the reaction cyclo[CCH2CH2CHCHCH2CH2CH]* + O* → cyclo[CCH2CH2CHCHCH2CHCH]* + OH* on Rh(100) by rev-vdW-DF2 (remark: not checked against measurements) => ΔrE for separately adsorbed species -0.62 eV
cobalt metal (space group P63/mmc), suspended (11-20)-oriented film, 1.1 nm in thickness,, 9-layer slab at 300 K, current in the [1-100] direction by RPBE on rescaled PBEsol geometries (remark: not checked against measurements; a lower magnetic state may have been missed) => conductance per unit width in the ballistic limit 11.0 G₀/nm, conductance per unit cross-section in the ballistic limit 0.755 ×10¹⁵ S/m², (G_bal/A)/(G_bal/A)_bulk 0.729, fraction of bulk conductivity at the same constant scattering time 0.755, relative contribution of the majority spin channel to the total ballistic conductance 60 %
2H-WS2 (space group P63/mmc) with Mn replacing 4.17% of the W atoms (7.7×10²⁰ cm⁻³), bulk layered, fixed cell of the undoped crystal (r2SCAN+rVV10), periodic neutral dopants, C2v site, SOC excluded by r2SCAN on r2SCAN+rVV10 geometries (remark: not checked against measurements; another form is close in energy, and other methods may prefer it; the valence band edge is ill-defined) => calculated first moment of the majority-spin Mn d-derived in-gap band, measured from the VBM 0.86 eV, calculated minimum energy of the spin-majority Mn d level in the band gap, measured from the valence band maximum 0.62 eV, calculated upper band edge of the in-gap Mn d level (majority spin) above the VB edge 1.04 eV, percent occupancy of the majority-spin Mn d level in the forbidden gap 0.0 %, Mn-projected weight of the spin-majority Mn d gap state 47 %
zirconium disilicide (space group Cmcm), Fe replacing Zr, chemical potentials bounded by the elemental phases or spontaneous vacancy formation, competing compounds not considered by RPBE on r2SCAN geometries (remark: not checked against measurements; may not be converged with the cell's size) => solution energy of Fe under Zr-rich conditions, relative to bulk Fe 2.86 eV, solution energy of Fe under Si-rich conditions, relative to bulk Fe 1.20 eV
amorphous Ga-Zn-O with Ga:Zn = 2:1, O atom (neighbours Ga at 1.81 Å (which has 4 O), Zn at 1.93 Å (4 O), Ga at 1.93 Å (5 O); 3.43 Å from the defect) at an O vacancy (charge +2; the missing O was bonded to 2 Ga and 1 Zn; nearest metals Ga at 1.9 Å, Ga at 2.0 Å, Zn at 2.0 Å, Zn at 3.2 Å and Ga at 3.3 Å), 1 eV smearing, energy calibration from the experimental ZnO peak position by r2SCAN with half a core hole (remark: not checked against measurements; a learned potential made the glass; includes a lasting rearrangement of the glass) => cross section at the 1st of 3 maxima in the O K-edge NEXAFS spectrum 1.06 Mb, peak absorption cross section at the oxygen K edge (2nd peak out of 3) 1.04 Mb, peak absorption cross section σ_peak at the oxygen K edge (3rd peak out of 3) 0.85 Mb
amorphous Ga-Zn-O with Ga:Zn = 5:1, O atom (neighbours Ga at 1.81 Å (which has 4 O), Ga at 1.91 Å (3 O), Zn at 1.94 Å (4 O); 3.16 Å from the defect) at an O vacancy (charge 0; the missing O was bonded to 3 Ga; nearest metals Ga at 1.6 Å, Ga at 1.6 Å, Ga at 2.9 Å, Zn at 3.7 Å and Ga at 3.7 Å) by LAK on r2SCAN geometries (remark: such values missed their lab check; a learned potential made the glass) => ¹⁷O C_Q 4.73 MHz, quadrupolar asymmetry parameter ηQ 0.25
H interstitial in amorphous In-Sb-O (In:Sb = 5:1), -1 charge state, OH with O bonded to In×3 (2.11/2.33/2.46 Å), d(H···O) = 1.7 Å to the next O by r²SCAN (remark: a learned potential made the glass; this method's wavenumbers just missed their lab check) => O-H stretching frequency in the harmonic approximation 3091 1/cm, O–H bond length 0.999 Å, Bader charge of H 0.62 e
a-SiO2 (4.1 OH/nm²), O atom (in CH5OSi; bonded to H and Si; accepting an H bond from O) of the adsorbed product of the step O-SiHMe(OEt)* + H2O → O-SiHMe(OH)* + EtOH (earlier: SiHMe(OEt)2 binds at O-H and loses OEt as EtOH), 0.69 nm⁻² coverage by r2SCAN ΔSCF on r2SCAN+rVV10 geometries (remark: not checked against measurements; one small patch, and a learned potential made the glass; the surface is metastable, as it has a lower form; the product may have lower forms) => O 1s CLS relative to O coordinated to 2 H in an isolated H2O molecule -1.16 eV, O 1s initial-state shift vs. O bound to 2 H in H2O(g) 0.99 eV, screening contribution to the O 1s binding energy shift with respect to O bound to 2 H atoms in gaseous H2O -2.15 eV
AlI3 adsorbed on Al-terminated θ-CuAl2(001) precovered with 2.2 hfac per nm², 1.83 nm² cell, hfac: hexafluoroacetylacetonate by optB88-vdW//rev-vdW-DF2 (remark: the same calculation in rev-vdW-DF2 missed its lab check on clean surfaces; the surface itself rearranges; the layer rearranges into a higher form than its reference, and a lower one may exist; an adsorbed state may be short-lived; the layer has a lower arrangement that the search missed; the search may have missed a lower arrangement of the layer; the clean surface's cell may differ in width; it binds differently on the clean surface) => adsorption energy difference from the bare surface (positive if weaker) 1.19 eV
vitreous GeSe2, reaction Ge-Se + HBr → Ge-Br + H-Se of one molecule with one Ge-Se bond, avg. over 3 typical bond sites by rev-vdW-DF2 on r2SCAN+rVV10 geometries (remark: the same calculation in r2SCAN+rVV10 missed its lab check on reaction energies; a learned potential made the glass; at some sites the attacked bond doesn't fully break) => reaction energy ΔE referenced to the isolated molecule and the bare glass, negative if favorable 0.22 eV
single Ti atom adsorbed on clean ZrN(100) by RPBE (remark: the same calculation in r2SCAN+rVV10 missed its lab check on barriers; the program warned about an electronic state) => minimum activation energy for surface diffusion by hopping 0.971 eV
cubic gallium monoarsenide, defect pair of a Ga-on-As antisite defect and Si replacing As, most stable configuration of each charge state by HSE => relaxation volume ΔV_rel of the -1 charge state, Fermi energy at the valence band edge 6.9 Å^3, trace of the relaxation volume tensor for q = -1, EF at the CBM -11.8 Å^3, minimum dE_f/dε over defect orientations for biaxial tensile strain in the (001) plane, q = -1, EF at the VBM -52 meV/%, largest (most positive) strain derivative of the formation energy among defect orientations, (001) biaxial tension, charge state -1, Fermi level at the valence band maximum -4 meV/%, dE_f/dε for uniaxial stress ∥ [110] (ε > 0 in tension, q = -1, EF = E_VBM, min. over orientations) -47 meV/%, strain coefficient of the formation energy (tension positive) for uniaxial loading along [110] with free lateral relaxation, most positive over orientations, charge -1, Fermi level at EV 40 meV/%
hydroxylated anatase TiO2(001) slab with 4.7 terminally bound OH per nm² of surface, surface Ti atom (bonded to 4 O, and to 2 F of the adsorbate; 1.7 Å below the adsorbate-free surface's top heavy atom) beside reacted NF3 (split into NO (with O from the slab, with no bond to the surface) and 3 × F (on Ti)), 0.78 nm⁻² coverage by r2SCAN on r2SCAN+rVV10 geometries (remark: the real surface's full reconstruction is left out; other products may be lower) => ground-state QTAIM charge of Ti 2.38 e
normal Si–N bond near the interface of Si3N4 with the polar faces of Al0.25Ga0.75N, 1.1 Å into the amorphous Si3N4 from interface 2, the N face, (000-1), of Al0.25Ga0.75N against Si3N4, total charge 0, reaction: Si-N + HF → Si-F + H-N by HISS (remark: one path at one site in one model; the bonds that change differ from those named; may include a change elsewhere in the stack; not checked against measurements) => Ea (forward) 3.08 eV, reverse barrier 3.86 eV, EFS − EIS -0.78 eV
reaction SiH3Cl* → SiH2Cl* + H* on Si-terminated MnP-type RhSi(011) (axes b < a < c) precovered with 4.4 PF3 per nm², lateral cell area: 1.58 nm² by optB88-vdW//rev-vdW-DF2 (remark: the same calculation in rev-vdW-DF2 missed its lab check on clean surfaces' barriers; it binds differently on the clean surface) => transition-state destabilization relative to the clean surface, both energies referenced to the gas (positive = less stable) 0.28 eV
a free-standing (0001) film of 7 cation layers cut from wurtzite (P63mc) ZnO, 2×2 cell, with 2 × (OH⁻ added on the positive face and H⁺ added on the negative face), doped with 1 Mg for Zn per 36 Å² cell, dopants in the middle layers by PBEsol on r2SCAN+rVV10 geometries (remark: not checked against measurements; sensitive to the arrangement of H; its sign can depend on which middle layer the dopants took) => vacuum-level step change ΔΔE_vac (doped minus undoped, positive minus negative side of the polarisation) 0.02 eV
amorphous In-Ga-Zn-O (In:Ga:Zn = 2:3:1), O atom (bonded to 2 In, 1 Ga and 1 Zn; 2.93 Å from the defect) at interstitial H (charge -1; as a hydroxyl; nearest metals Ga at 2.3 Å, Ga at 2.3 Å, Ga at 2.7 Å, In at 2.8 Å and In at 2.9 Å) by r²SCAN (remark: not checked against measurements; a learned potential made the glass; metals trap two of the electrons, and in HSE06 such forms are almost never as stable as charge +1; without the cell's charged background, about 0.2 eV higher per unit of positive charge; with the core hole its sign may differ) => initial-state ΔBE(O 1s) vs. the O mean in the defect-free film 0.57 eV, ΔEB(O 1s, initial state) with respect to the same site in the defect-free cell -0.25 eV
amorphous In-Ga-Zn-O (In:Ga:Zn = 3:2:1), Ga atom (bonded to 5 O; 3.71 Å from the defect) at interstitial H (charge -1; as H on metal; nearest metals In at 1.8 Å, Ga at 1.9 Å, Ga at 2.3 Å, In at 2.6 Å and Ga at 3.7 Å) by r²SCAN (remark: not checked against measurements; a learned potential made the glass; usually not the lowest form at this charge; includes a lasting rearrangement of the glass; without the cell's charged background, about 0.2 eV higher per unit of positive charge; with the core hole its sign may differ) => initial-state ΔBE(Ga 1s) vs. the Ga mean in the defect-free film -0.01 eV, ΔEB(Ga 1s, initial state) with respect to the same site in the defect-free cell -0.02 eV
Si-O scission by HF with H3PO4 (aqueous, SiO2 modeled as the cluster Si(OSiH3)(OH)2-OH), 3 additional explicit water molecules, 1 M preassociated etchant, associative pathway by ωB97M-V/SMD//B3LYP-D4 (remark: this method missed its lab check) => Gibbs free energy of the reactant complex relative to the separated reactants at 25 °C 26.0 kJ mol⁻¹, ΔG_TS1 referenced to the separate reactants (Si–F bond making and H transfer, T = 25 °C) 56.5 kJ mol⁻¹, Gibbs energy change from the separated reactants to the first intermediate (adduct) at 25 °C 33.9 kJ mol⁻¹, Gibbs free energy change from the isolated reactants to the second transition state (hydrogen transfer) at 25 °C 39.1 kJ mol⁻¹, G_rel of intermediate 2 (adduct, 25 °C, reference: reactants at infinite separation) 31.8 kJ mol⁻¹, ΔG(TS3, Si–O cleavage) vs. separated reactants at 25 °C 46.1 kJ mol⁻¹
an N vacancy near the interface of SiO2 on the polar faces of GaN, 5.9 Å into the GaN from interface 2, the N face, (000-1), of GaN against SiO2, at a site bonded to 4 Ga by HISS (remark: one site in one model; not converged with the cell's size; the same calculation in HSE06 missed its lab check) => effective correlation energy U (negative for negative-U behavior), charge state +2 -0.09 eV
MgZnSe2 (space group P-4m2), Ag replacing Mg, ordered compound, μi set to the pure elements by HSE (remark: a lower state may be missing; not checked against measurements) => formation energy for EF in the middle of the band gap 2.88 eV, most stable charge state with the Fermi level at midgap -1 e, formation energy at the VBM for charge state +1 3.40 eV, formation energy at the VBM for charge state 0 3.60 eV, formation energy at the VBM for charge state -1 4.35 eV
gas-phase IrH(PF3)3 + SiH2Cl2 → IrH(SiH2Cl)Cl(PF3)3 oxidative addition transition state, on the S = 0 spin surface by ωB97X-D3(BJ) => absolute frequency of the imaginary mode 136 1/cm, sum of Hirshfeld charges on the atoms of the first reactant 0.14 e
columbium carbide (space group Fm-3m), Pt impurity, chemical potentials bounded by the elemental phases or spontaneous vacancy formation, competing compounds not considered by optB86b-vdW on r2SCAN geometries (remark: not checked against measurements; this route is in doubt) => equilibrium interstitial diffusion activation energy Q in the Nb-rich limit, measured from its lowest-energy site 7.20 eV, equilibrium interstitial diffusion activation energy Q in the C-rich limit, measured from its lowest-energy site 7.07 eV
diamond cubic elemental silicon (space group Fd-3m), defect pair of a Sn substitutional and Co in an interstitial position, charge +1, spin 1, about C2v symmetry, nucleus: Si with 4 Si at 2.35 to 2.39 Å and 1 Co at 2.76 Å, 2.76 Å from the atom with the most spin, mean of 4 alike by PBEsol on HSE06 geometries => Voronoi spin population of the atom 0.013 electrons